Relaxed structures from a DFT study of these cases:
- a 2-atom Pd cluster on Rh(111)
- a single Pd adatom on Rh(111)
- a 3-atom Pd cluster on Rh(111)
- a 4-atom Pd cluster on Rh(111)
- a 5-atom Pd cluster on Rh(111)
- a 6-atom Pd cluster on Rh(111)

They can include metastable forms and reference structures, such as a clean host or a free molecule. Learned potentials proposed many of the starting structures, and made any amorphous part.

A slab (Pd6Rh64), relaxed in PBEsol with the first 32 atoms held:
70
Lattice="10.692 0 0 5.346 9.2596 0 0 0 25.047" pbc="T T F"
Rh 1.336 0.772 1.996
Rh 4.01 0.772 1.996
Rh 6.682 0.772 1.996
Rh 9.356 0.772 1.996
Rh 2.673 3.087 1.996
Rh 5.346 3.087 1.996
Rh 8.019 3.087 1.996
Rh 10.692 3.087 1.996
Rh 4.01 5.401 1.996
Rh 6.682 5.401 1.996
Rh 9.356 5.401 1.996
Rh 12.028 5.401 1.996
Rh 5.346 7.716 1.996
Rh 8.019 7.716 1.996
Rh 10.692 7.716 1.996
Rh 13.365 7.716 1.996
Rh 2.673 1.543 4.178
Rh 5.346 1.543 4.178
Rh 8.019 1.543 4.178
Rh 10.692 1.543 4.178
Rh 4.01 3.858 4.178
Rh 6.682 3.858 4.178
Rh 9.356 3.858 4.178
Rh 12.028 3.858 4.178
Rh 5.346 6.173 4.178
Rh 8.019 6.173 4.178
Rh 10.692 6.173 4.178
Rh 13.365 6.173 4.178
Rh 6.682 8.488 4.178
Rh 9.356 8.488 4.178
Rh 12.028 8.488 4.178
Rh 14.702 8.488 4.178
Rh 5.346 0.001 6.322
Rh 10.683 -0.001 6.341
Rh 4.01 2.314 6.321
Rh 6.691 2.32 6.327
Rh 9.354 2.32 6.336
Rh 12.029 2.319 6.331
Rh 2.679 4.633 6.344
Rh 5.345 4.631 6.33
Rh 8.023 4.626 6.336
Rh 10.696 4.632 6.338
Rh 6.677 6.937 6.34
Rh 9.36 6.943 6.331
Rh 12.035 6.948 6.344
Rh 14.698 6.943 6.346
Rh 8.007 9.252 6.323
Rh 13.366 9.258 6.329
Rh 6.661 0.764 8.425
Rh 5.329 3.072 8.425
Rh 3.966 0.747 8.472
Rh 1.337 0.772 8.486
Rh 9.378 0.751 8.494
Rh 2.679 3.08 8.501
Rh 8.021 3.088 8.504
Rh 10.741 3.108 8.474
Rh 4.01 5.406 8.53
Rh 6.676 5.431 8.494
Rh 9.399 5.433 8.474
Rh 12.045 5.411 8.488
Rh 5.353 7.72 8.492
Rh 8.02 7.716 8.486
Rh 10.69 7.725 8.501
Rh 13.37 7.714 8.53
Pd 5.299 1.516 10.532
Pd 7.816 0.282 10.606
Pd 9.5 2.388 10.587
Pd 5.488 4.313 10.606
Pd 8.155 4.719 10.587
Pd 7.222 2.626 11.82

A slab (Pd6Rh64), relaxed in PBEsol with the first 32 atoms held:
70
Lattice="10.692 0 0 5.346 9.2596 0 0 0 25.047" pbc="T T F"
Rh 1.336 0.772 1.996
Rh 4.01 0.772 1.996
Rh 6.682 0.772 1.996
Rh 9.356 0.772 1.996
Rh 2.673 3.087 1.996
Rh 5.346 3.087 1.996
Rh 8.019 3.087 1.996
Rh 10.692 3.087 1.996
Rh 4.01 5.401 1.996
Rh 6.682 5.401 1.996
Rh 9.356 5.401 1.996
Rh 12.028 5.401 1.996
Rh 5.346 7.716 1.996
Rh 8.019 7.716 1.996
Rh 10.692 7.716 1.996
Rh 13.365 7.716 1.996
Rh 2.673 1.543 4.178
Rh 5.346 1.543 4.178
Rh 8.019 1.543 4.178
Rh 10.692 1.543 4.178
Rh 4.01 3.858 4.178
Rh 6.682 3.858 4.178
Rh 9.356 3.858 4.178
Rh 12.028 3.858 4.178
Rh 5.346 6.173 4.178
Rh 8.019 6.173 4.178
Rh 10.692 6.173 4.178
Rh 13.365 6.173 4.178
Rh 6.682 8.488 4.178
Rh 9.356 8.488 4.178
Rh 12.028 8.488 4.178
Rh 14.702 8.488 4.178
Rh 4.007 2.312 6.325
Rh 6.683 2.307 6.322
Rh 9.359 2.312 6.325
Rh 12.029 2.323 6.332
Rh 5.341 4.631 6.325
Rh 8.025 4.632 6.325
Rh 10.695 4.633 6.346
Rh 13.363 4.633 6.346
Rh 6.683 6.937 6.337
Rh 9.363 6.945 6.34
Rh 12.029 6.946 6.335
Rh 14.696 6.946 6.34
Rh 5.349 9.253 6.324
Rh 8.017 9.253 6.323
Rh 10.69 9.257 6.333
Rh 13.368 9.257 6.333
Rh 5.332 3.086 8.421
Rh 8.036 3.086 8.42
Rh 1.337 0.775 8.469
Rh 3.985 0.766 8.5
Rh 6.683 0.771 8.457
Rh 9.382 0.767 8.5
Rh 2.668 3.088 8.501
Rh 10.699 3.088 8.502
Rh 4.001 5.418 8.51
Rh 6.683 5.427 8.503
Rh 9.366 5.418 8.51
Rh 12.029 5.404 8.501
Rh 5.348 7.727 8.48
Rh 8.018 7.727 8.479
Rh 10.677 7.706 8.509
Rh 13.382 7.705 8.511
Pd 5.304 1.627 10.594
Pd 8.061 1.626 10.594
Pd 5.311 4.41 10.588
Pd 8.052 4.41 10.588
Pd 12.028 8.553 10.597
Pd 6.683 3.018 12.309

A slab (Pd6Rh64, net moment 1.6 μB), relaxed in r2SCAN+rVV10 with the first 32 atoms held:
70
Lattice="10.7147 0 0 5.3573 9.2792 0 0 0 25.1" pbc="T T F"
Rh 1.339 0.774 2
Rh 4.019 0.774 2
Rh 6.696 0.774 2
Rh 9.376 0.774 2
Rh 2.679 3.093 2
Rh 5.357 3.093 2
Rh 8.036 3.093 2
Rh 10.715 3.093 2
Rh 4.019 5.412 2
Rh 6.696 5.412 2
Rh 9.376 5.412 2
Rh 12.054 5.412 2
Rh 5.357 7.732 2
Rh 8.036 7.732 2
Rh 10.715 7.732 2
Rh 13.393 7.732 2
Rh 2.679 1.546 4.187
Rh 5.357 1.546 4.187
Rh 8.036 1.546 4.187
Rh 10.715 1.546 4.187
Rh 4.019 3.866 4.187
Rh 6.696 3.866 4.187
Rh 9.376 3.866 4.187
Rh 12.054 3.866 4.187
Rh 5.357 6.186 4.187
Rh 8.036 6.186 4.187
Rh 10.715 6.186 4.187
Rh 13.393 6.186 4.187
Rh 6.696 8.506 4.187
Rh 9.376 8.506 4.187
Rh 12.054 8.506 4.187
Rh 14.733 8.506 4.187
Rh 1.335 2.313 6.34
Rh 4.021 2.313 6.34
Rh 2.679 4.639 6.347
Rh 5.365 4.639 6.34
Rh 10.707 4.639 6.34
Rh 4.022 6.966 6.34
Rh 6.705 6.964 6.35
Rh 9.366 6.964 6.35
Rh 12.05 6.966 6.34
Rh 8.036 9.268 6.35
Rh 8.036 0.002 6.35
Rh 6.698 2.318 6.35
Rh 9.373 2.318 6.35
Rh 8.036 4.645 6.366
Rh 5.362 9.276 6.366
Rh 10.709 9.276 6.366
Rh 1.308 0.802 8.509
Rh 4.049 0.802 8.509
Rh 6.704 0.777 8.517
Rh 9.367 0.778 8.517
Rh 2.678 3.119 8.498
Rh 5.353 3.095 8.519
Rh 8.036 3.084 8.517
Rh 10.719 3.095 8.519
Rh 3.995 5.4 8.497
Rh 6.687 5.371 8.509
Rh 9.384 5.371 8.509
Rh 12.076 5.4 8.498
Rh 5.316 7.745 8.509
Rh 8.036 7.732 8.509
Rh 10.755 7.745 8.509
Rh 13.393 7.727 8.519
Pd 2.678 1.57 10.608
Pd 5.337 6.174 10.608
Pd 10.735 6.174 10.608
Pd 8.036 6.148 10.674
Pd 6.664 8.524 10.674
Pd 9.408 8.525 10.674

A slab (Pd6Rh64), relaxed in RPBE with the first 32 atoms held:
70
Lattice="10.9002 0 0 5.4501 9.4399 0 0 0 25.5347" pbc="T T F"
Rh 1.362 0.787 2.035
Rh 4.088 0.787 2.035
Rh 6.812 0.787 2.035
Rh 9.538 0.787 2.035
Rh 2.725 3.147 2.035
Rh 5.45 3.147 2.035
Rh 8.175 3.147 2.035
Rh 10.9 3.147 2.035
Rh 4.088 5.506 2.035
Rh 6.812 5.506 2.035
Rh 9.538 5.506 2.035
Rh 12.262 5.506 2.035
Rh 5.45 7.866 2.035
Rh 8.175 7.866 2.035
Rh 10.9 7.866 2.035
Rh 13.625 7.866 2.035
Rh 2.725 1.573 4.259
Rh 5.45 1.573 4.259
Rh 8.175 1.573 4.259
Rh 10.9 1.573 4.259
Rh 4.088 3.933 4.259
Rh 6.812 3.933 4.259
Rh 9.538 3.933 4.259
Rh 12.262 3.933 4.259
Rh 5.45 6.293 4.259
Rh 8.175 6.293 4.259
Rh 10.9 6.293 4.259
Rh 13.625 6.293 4.259
Rh 6.812 8.653 4.259
Rh 9.538 8.653 4.259
Rh 12.262 8.653 4.259
Rh 14.988 8.653 4.259
Rh 8.175 0.001 6.447
Rh 1.359 2.352 6.444
Rh 4.09 2.352 6.444
Rh 6.814 2.359 6.447
Rh 9.536 2.359 6.447
Rh 2.725 4.72 6.449
Rh 5.458 4.721 6.444
Rh 10.892 4.721 6.444
Rh 4.093 7.086 6.444
Rh 12.257 7.086 6.444
Rh 8.175 4.727 6.471
Rh 6.822 7.085 6.459
Rh 9.528 7.085 6.459
Rh 5.456 9.436 6.472
Rh 8.175 9.428 6.459
Rh 10.893 9.436 6.472
Rh 6.822 0.792 8.645
Rh 9.528 0.792 8.645
Rh 5.447 3.148 8.646
Rh 8.175 3.135 8.645
Rh 10.902 3.148 8.646
Rh 2.725 3.172 8.633
Rh 4.066 5.494 8.633
Rh 12.284 5.494 8.633
Rh 13.625 7.864 8.646
Rh 1.331 0.816 8.656
Rh 4.119 0.816 8.656
Rh 6.803 5.465 8.656
Rh 9.547 5.465 8.656
Rh 5.409 7.879 8.656
Rh 8.175 7.866 8.658
Rh 10.941 7.879 8.656
Pd 2.725 1.61 10.803
Pd 5.418 6.274 10.803
Pd 10.932 6.275 10.803
Pd 8.175 6.25 10.869
Pd 6.775 8.675 10.869
Pd 9.575 8.675 10.869

A slab (Pd6Rh64, net moment 1.4 μB), relaxed in r2SCAN+rVV10 with the first 32 atoms held:
70
Lattice="10.7147 0 0 5.3573 9.2792 0 0 0 25.1" pbc="T T F"
Rh 1.339 0.774 2
Rh 4.019 0.774 2
Rh 6.696 0.774 2
Rh 9.376 0.774 2
Rh 2.679 3.093 2
Rh 5.357 3.093 2
Rh 8.036 3.093 2
Rh 10.715 3.093 2
Rh 4.019 5.412 2
Rh 6.696 5.412 2
Rh 9.376 5.412 2
Rh 12.054 5.412 2
Rh 5.357 7.732 2
Rh 8.036 7.732 2
Rh 10.715 7.732 2
Rh 13.393 7.732 2
Rh 2.679 1.546 4.187
Rh 5.357 1.546 4.187
Rh 8.036 1.546 4.187
Rh 10.715 1.546 4.187
Rh 4.019 3.866 4.187
Rh 6.696 3.866 4.187
Rh 9.376 3.866 4.187
Rh 12.054 3.866 4.187
Rh 5.357 6.186 4.187
Rh 8.036 6.186 4.187
Rh 10.715 6.186 4.187
Rh 13.393 6.186 4.187
Rh 6.696 8.506 4.187
Rh 9.376 8.506 4.187
Rh 12.054 8.506 4.187
Rh 14.733 8.506 4.187
Rh 5.358 0.001 6.336
Rh 1.341 2.323 6.346
Rh 4.019 2.32 6.335
Rh 6.705 2.325 6.341
Rh 9.374 2.325 6.347
Rh 5.356 4.641 6.343
Rh 8.04 4.635 6.347
Rh 9.379 6.959 6.346
Rh 8.024 9.272 6.34
Rh 13.394 9.277 6.343
Rh 2.683 4.643 6.36
Rh 10.719 4.642 6.352
Rh 6.692 6.953 6.358
Rh 12.059 6.962 6.36
Rh 14.73 6.958 6.36
Rh 16.064 9.278 6.358
Rh 6.678 0.766 8.449
Rh 5.341 3.08 8.448
Rh 3.975 0.749 8.494
Rh 1.34 0.774 8.515
Rh 9.396 0.753 8.513
Rh 2.685 3.087 8.53
Rh 8.039 3.094 8.527
Rh 10.762 3.114 8.491
Rh 6.69 5.44 8.513
Rh 9.418 5.443 8.491
Rh 12.069 5.421 8.517
Rh 5.362 7.735 8.523
Rh 8.037 7.732 8.515
Rh 10.713 7.741 8.53
Rh 4.017 5.418 8.551
Rh 13.397 7.729 8.551
Pd 7.835 0.263 10.639
Pd 5.301 1.514 10.566
Pd 9.532 2.394 10.62
Pd 5.485 4.334 10.639
Pd 8.178 4.738 10.62
Pd 7.237 2.631 11.86

A slab (Pd6Rh64), relaxed in RPBE with the first 32 atoms held:
70
Lattice="10.9002 0 0 5.4501 9.4399 0 0 0 25.5347" pbc="T T F"
Rh 1.362 0.787 2.035
Rh 4.088 0.787 2.035
Rh 6.812 0.787 2.035
Rh 9.538 0.787 2.035
Rh 2.725 3.147 2.035
Rh 5.45 3.147 2.035
Rh 8.175 3.147 2.035
Rh 10.9 3.147 2.035
Rh 4.088 5.506 2.035
Rh 6.812 5.506 2.035
Rh 9.538 5.506 2.035
Rh 12.262 5.506 2.035
Rh 5.45 7.866 2.035
Rh 8.175 7.866 2.035
Rh 10.9 7.866 2.035
Rh 13.625 7.866 2.035
Rh 2.725 1.573 4.259
Rh 5.45 1.573 4.259
Rh 8.175 1.573 4.259
Rh 10.9 1.573 4.259
Rh 4.088 3.933 4.259
Rh 6.812 3.933 4.259
Rh 9.538 3.933 4.259
Rh 12.262 3.933 4.259
Rh 5.45 6.293 4.259
Rh 8.175 6.293 4.259
Rh 10.9 6.293 4.259
Rh 13.625 6.293 4.259
Rh 6.812 8.653 4.259
Rh 9.538 8.653 4.259
Rh 12.262 8.653 4.259
Rh 14.988 8.653 4.259
Rh 5.452 0.003 6.441
Rh 8.175 0 6.449
Rh 4.091 2.36 6.441
Rh 12.263 2.364 6.447
Rh 5.45 4.719 6.449
Rh 9.542 7.078 6.447
Rh 8.165 9.434 6.441
Rh 10.89 0 6.46
Rh 6.821 2.364 6.45
Rh 9.534 2.366 6.453
Rh 2.731 4.723 6.459
Rh 8.179 4.714 6.453
Rh 10.903 4.722 6.455
Rh 6.807 7.071 6.459
Rh 12.269 7.082 6.459
Rh 14.985 7.078 6.462
Rh 1.364 0.787 8.643
Rh 4.047 0.763 8.633
Rh 6.793 0.777 8.596
Rh 5.433 3.134 8.596
Rh 10.946 3.166 8.632
Rh 9.577 5.537 8.632
Rh 12.278 5.515 8.645
Rh 5.457 7.87 8.65
Rh 8.177 7.868 8.643
Rh 9.558 0.768 8.658
Rh 2.729 3.141 8.657
Rh 8.182 3.15 8.675
Rh 4.088 5.512 8.685
Rh 6.807 5.533 8.657
Rh 10.897 7.872 8.657
Rh 13.63 7.864 8.685
Pd 7.98 0.258 10.835
Pd 5.398 1.543 10.76
Pd 9.705 2.435 10.819
Pd 5.576 4.421 10.835
Pd 8.324 4.827 10.819
Pd 7.368 2.68 12.117
